Computed values

r2SCAN gives B₃Nb₅ (Pmc2₁, #26) a volume of 13.1 Å3/atom.
r2SCAN gives Ni₄Si₃ (I4̄3d, #220) a G-modulus of 18 GPa and an E-modulus of 51 GPa.
r2SCAN+rVV10 gives CuF₄Sc₂Te₂ (C2/m, #12) a volume of 20.0 Å3/atom.
r2SCAN gives Na2GaBO4 (P-1) a ΔEf of -2.18 eV atom⁻¹.
r2SCAN gives B₃Cr₂La₂ (P4̄2m, #111) a net magnetization of 0.00 μB/atom.
r2SCAN gives Ti5NiN (P4/mmm) a crystallographic density Dx of 5.32 g/cm³, a cohesive energy Ec of 5.38 eV atom⁻¹ and a density of states at the Fermi level of 0.834 per eV per atom.
r2SCAN predicts that GaMn₂Ta (P4/mmm, #123) has a maximum on-site magnetic moment of 2.80 μB, a net magnetization of 0.85 T, a magnitude of the spin polarisation P at the Fermi energy of 42 % and an energetic preference for ferromagnetism over the lowest-lying alternative ordering of 28 meV per magnetic atom.
r2SCAN predicts that B₈Zr (Cm, #8) has a volume of 8.2 Å3/atom.
r2SCAN predicts that Co₂La₃Sn₆Tl (Cmmm, #65) has a G-modulus of 41 GPa and an E-modulus of 104 GPa.
PBEsol+DMFT at 600 K predicts that RuOs2O6 (Pbcn) has a magnetic-ion contribution to the states at the poorer edge of the DMFT gap (0 if there is no gap or a wide band sets it) of 0.00 %.
G0W0 with spin-orbit coupling predicts that Cl₄FSb (I4/m, #87) has a calculated E_gap of 4.01 eV.
r2SCAN predicts that CaLa₂Se₆Zr (Pnnm, #58) has a volume of 25.9 Å3/atom.
r2SCAN+rVV10 gives I₇ScTe (P1̄, #2) a calculated Eg^dir of 1.71 eV.
r2SCAN predicts that K₂SnZn (Cmcm, #63) has a volume of 35.5 Å3/atom.
r2SCAN predicts that Cu₅Ir₃ (P4/nmm, #129) has a ΔEf of 0.02 eV atom⁻¹.
r2SCAN+rVV10 predicts that Sn2GeAs4 (C2/m) (no spin) has a ΔEf of -0.02 eV atom⁻¹.
r2SCAN+rVV10 predicts that C₃Sr (Pnnm, #58) has a crystallographic density Dx of 3.67 g/cm³, a cohesive energy Ec of 6.16 eV atom⁻¹ and a density of states at the Fermi level of 0.154 per eV per atom.
r2SCAN+rVV10 predicts that Fr₂Te (P6₃/mmc, #194) has a crystallographic density Dx of 6.40 g/cm³ and an energy above the convex hull of competing phases of 7 meV per atom.
r2SCAN gives MnNi₂ (I4/mmm, #139) a net magnetization of 0.00 μB/atom.
r2SCAN+U gives CoO₆Sc₂Zr (P1, #1) (remark: the magnetic order is undecided) a net magnetization of 0.15 μB/atom.
r2SCAN+U gives CeO₄Tm₂ (R3̄m, #166) (remark: 4f moments left out) a maximum on-site magnetic moment of 0.98 μB, a net magnetization of 0.00 T, a magnitude of the spin polarisation P at the Fermi energy of 0.00 % and an energetic preference for ferromagnetism over the lowest-lying alternative ordering of -15 meV per magnetic atom.
r2SCAN gives BLaRh (P4/nmm, #129) a volume of 20.2 Å3/atom.
r2SCAN predicts that Bi₆O₁₂Tc (P1̄, #2) has a ΔEf of -1.33 eV atom⁻¹.
r2SCAN gives Ga₄N₅Y (R3m, #160) a volume of 12.2 Å3/atom.
r2SCAN gives cubic CsSnBr3 (Pm-3m) a volume of 39.6 Å3/atom.
r2SCAN+U gives NiO₃Pd (R3̄, #148) a maximum on-site magnetic moment of 1.65 μB, a net magnetization of 0.00 T and an energetic preference for ferromagnetism over the lowest-lying alternative ordering of -5 meV per magnetic atom.
r2SCAN gives the (110) Al₆As₄MgTe₄ surface (F4̄3m, #216) an ionization energy of 4.93 eV.
r2SCAN+rVV10 gives Bi₂Te₅W (C2, #5) a calculated E_gap of 0.67 eV.
r2SCAN+rVV10 gives BF3 (P41212) a ΔEf of -3.01 eV atom⁻¹.
HSE06 gives AsCd₃Cr₈InS₁₂Se₃ (Pm, #6) a calculated Eg^dir of 1.35 eV.
r2SCAN predicts that PdRhZn₂ (Fm3̄m, #225) has a ΔEf of -0.56 eV atom⁻¹.
r2SCAN+rVV10 gives Bi2Sb2S3 (R-3m) a G-modulus of 20 GPa and an E-modulus of 51 GPa.